Simulation summary

Q: What does DFT-r2SCAN give for V substituting for Ti (site 2 of 2) in Ti4GaC2Se in P-6m2 (1 in 16)?
A: The substitutional energy is 0.67 eV.

Task: estimate the BEEF-vdW result for a Se dopant on a P site in LaNiP in P6$_{3}$/mmc, no. 194 (1 of 12 replaced).
Answer: substitutional energy 0.01 eV

Task: estimate the SOGGA11 result for a Pt dopant on a Rh site (site 1 of 3) in B$_{4}$Ir$_{3}$Rh$_{3}$Sc$_{2}$ in P2/m, no. 10 (1 of 6 replaced).
Answer: substitutional energy 0.11 eV

Task: estimate the PET-OMat-S (machine-learned potential) result for an Y dopant on a Sc site (site 1 of 2) in Al$_{3}$GaN$_{6}$Sc$_{2}$ in P4mm, no. 99 (1 of 8 replaced).
Answer: substitutional energy 1.65 eV

Q: What does DFT-PBEsol give for a Cl dopant on a F site in F$_{6}$Rb$_{2}$Zr in P$\bar{3}$m1, no. 164 (1 of 18 replaced)?
A: The substitutional energy is 2.28 eV.

Task: estimate the PET-OMat-S (machine-learned potential) result for Ti substituting for Ta in Zr2TaMoC4 in P1 (1 in 4).
Answer: substitutional energy -0.30 eV

Q: What does DFT-PBEsol give for a Zr dopant on a Lu site in hexagonal H$_{3}$Lu (1 of 6 replaced)?
A: The substitutional energy is 0.63 eV.

Q: What does DFT-PBEsol give for Cl substituting for Se in Cd2SnS2Se in P3m1 (1 in 4) (remark: doubtful)?
A: The substitutional energy is -0.29 eV.

Task: estimate the DFT-PBEsol result for a Nb dopant on an Ir site in CrIr$_{3}$ in Pm$\bar{3}$m, no. 221 (1 of 24 replaced).
Answer: substitutional energy 0.02 eV

Q: What does DFT-PBEsol give for Pd substituting for Pt (site 3 of 5) in CoPt5 in Amm2 (1 in 30)?
A: The substitutional energy is -0.02 eV.

Q: What does WC give for a F dopant on a N site (next to 3 Hf, 2 Ti and 1 Zr) in Hf$_{5}$N$_{4}$Ti$_{2}$Zr in P1, no. 1 (1 of 12 replaced) (remark: doubtful: it includes the strain energy of another functional's geometry)?
A: The substitutional energy is 1.19 eV.

Q: What does PET-OMat-S (machine-learned potential) give for Cd substituting for Al in LuAlO3 in Imma (1 in 8)?
A: The substitutional energy is 7.57 eV.